- bare Ru(0001) slab, reaction Ru(EtCp)2 → C14H17Ru* + H* (by C-H scission; Ru(EtCp)2 = bis(ethylcyclopentadienyl)ruthenium) at a full inhibitor layer of diethyl disulfide (bound by Et2S2 → 2 C2H5S*; 2.5 per nm²), less one molecule per cell,, supercell area 1.57 nm², p_gas = 10 Pa: transition-state theory on optB88-vdW//r2SCAN+rVV10 (remark: not checked against measurements; assumes that the H is carried off; with estimated vibrations) log10 of the net rate per site in s⁻¹, ignoring competing reactions (150 °C) 4.2, log10 of the net rate per site in s⁻¹, ignoring competing reactions (250 °C) 4.1, log10 of the net rate per site in s⁻¹, ignoring competing reactions (350 °C) 4.1
- SiOCH model surface of methylated a-SiO₂ (2.8 Si-CH₃/nm², 1.4 OH/nm²), reaction [CO2]H* + RuO4 → [CO2]ORuO2(OH)* at a full inhibitor layer of HCOOH (bound by HCOOH + OH* → CHO2* + H2O; 1.4 per nm²), less one molecule per cell,, supercell area 1.45 nm², p_gas = 10 Pa: transition-state theory on rev-vdW-DF2//r2SCAN+rVV10 (remark: not checked against measurements; one patch of a glass that a learned potential made; the slab may have a lower form; with estimated vibrations) log10 of the net rate per site in s⁻¹, ignoring competing reactions (150 °C) -3.2, log10 of the net rate per site in s⁻¹, ignoring competing reactions (250 °C) -2.5, log10 of the net rate per site in s⁻¹, ignoring competing reactions (350 °C) -2.1
- bare TiN(100), reaction MoF6 → MoF6* (between the inhibitors) at a full inhibitor layer of butanethiol (bound by BuSH → C4H9S* + ½ H2; 5.6 per nm²), less one molecule per cell,, 1.78 nm² cell, gas at 10 Pa: transition-state theory on rev-vdW-DF2//r2SCAN+rVV10 (remark: not checked against measurements; from a constrained structure, not a true saddle; the adsorbed precursor is ionized, so this holds only at about one per cell; the inhibitors move aside, over an unknown barrier; the reference layer relaxed to a lower form; the top may be a constrained point on the way into the layer; with estimated vibrations) log10 of the net rate per site in s⁻¹, ignoring competing reactions (250 °C) 4.2, log10 of the net rate per site in s⁻¹, ignoring competing reactions (400 °C) 4.0, log10 of the net rate per site in s⁻¹, ignoring competing reactions (550 °C) 1.3
- amorphous HfO₂ surface with an OH density of 6.7 nm⁻², reaction O-H* + HfCp(NMe2)3 → O-Hf(C5H5)(NMe2)2* + HNMe2 (HfCp(NMe2)3 = (cyclopentadienyl)tris(dimethylamido)hafnium) at a full inhibitor layer of isopropanol (bound by iPrOH + OH* → C3H7O* + H2O; 5.0 per nm²), supercell area 1.19 nm², p_gas = 10 Pa: transition-state theory on ωB97M-V//r2SCAN+rVV10 (remark: not checked against measurements; a surface atom is drawn up, over an unknown barrier; from a constrained structure, not a true saddle; one patch of a glass that a learned potential made; the final products' energy is unknown; with estimated vibrations) log10 of the net rate per site in s⁻¹, ignoring competing reactions (150 °C) -76.1, log10 of the net rate per site in s⁻¹, ignoring competing reactions (250 °C) -62.9, log10 of the net rate per site in s⁻¹, ignoring competing reactions (350 °C) -54.0
- amorphous Si3N4 with 4.3 NH2 and 4.3 NH per nm², reaction N-H* + Ru(EtCp)(dmpd) → N-Ru(dmpd)* + EtCpH (Ru(EtCp)(dmpd) = (2,4-dimethylpentadienyl)(ethylcyclopentadienyl)ruthenium) at a full inhibitor layer of acetic acid (bound by AcOH + NH2* → C2H3O2* + NH3; 4.3 per nm²), 1.16 nm² cell, gas at 10 Pa: transition-state theory on rev-vdW-DF2//r2SCAN+rVV10 (remark: not checked against measurements; a spectator ligand has slipped on or left its metal; its edge-sharing tetrahedra may be unusually reactive; one patch of a glass that a learned potential made; the slab has a lower form; with estimated vibrations) log10 of the net rate per site in s⁻¹, ignoring competing reactions (150 °C) -33.7, log10 of the net rate per site in s⁻¹, ignoring competing reactions (250 °C) -27.7, log10 of the net rate per site in s⁻¹, ignoring competing reactions (350 °C) -23.6
- amorphous Al₂O₃ surface with an OH density of 7.2 nm⁻², reaction C4H7O2* + H* → C3H8 + CO2* at a full inhibitor layer of butanoic acid (bound by nPrCOOH + OH* → C4H7O2* + H2O; 4.5 per nm²), 1.11 nm² supercell: transition-state theory on optB88-vdW//r2SCAN+rVV10 (remark: r2SCAN+rVV10 missed its lab check on layers' densities and losses; a product that is written as adsorbed lies loose; one patch of a glass that a learned potential made; other bonds change too; the loss may only thin the layer; the slab has a lower form; with estimated vibrations) log10 of the net rate per site in s⁻¹, ignoring competing reactions (150 °C) -14.8, log10 of the net rate per site in s⁻¹, ignoring competing reactions (250 °C) -9.4, log10 of the net rate per site in s⁻¹, ignoring competing reactions (350 °C) -5.8, log10 of the net rate per site in s⁻¹, ignoring competing reactions (450 °C) -3.2
- bare Mo(110) slab, reaction MoO2Cl2 → MoOCl2* + O* at a full inhibitor layer of butanoic acid (bound by nPrCOOH → C4H7O* + O* + ½ H2; 3.9 per nm²), supercell area 1.54 nm², p_gas = 10 Pa: transition-state theory on r2SCAN+rVV10 (remark: not checked against measurements; a lower path may exist; from a constrained structure, not a true saddle; the inhibitors move aside, over an unknown barrier; the rate leaves out the wait in a deeper state, so may be far too fast; the top may be a constrained point on the way into the layer; with estimated vibrations) log10 of the net rate per site in s⁻¹, ignoring competing reactions (250 °C) 1.5, log10 of the net rate per site in s⁻¹, ignoring competing reactions (400 °C) 1.1, log10 of the net rate per site in s⁻¹, ignoring competing reactions (550 °C) 0.7
- bare W(110) slab, reaction HfCp(NMe2)3 → C11H22HfN3* + H* (by C-H scission; HfCp(NMe2)3 = (cyclopentadienyl)tris(dimethylamido)hafnium) at a full inhibitor layer of 1,2,4-triazole (bound by triazole → C2H3N3*; 2.7 per nm²), supercell area 1.48 nm², p_gas = 10 Pa: transition-state theory on optB88-vdW//r2SCAN+rVV10 (remark: not checked against measurements; a product has no bond to the surface, and might desorb; assumes that the H is carried off; with estimated vibrations) log10 of the net rate per site in s⁻¹, ignoring competing reactions (150 °C) -1.1, log10 of the net rate per site in s⁻¹, ignoring competing reactions (250 °C) -2.0, log10 of the net rate per site in s⁻¹, ignoring competing reactions (350 °C) -2.8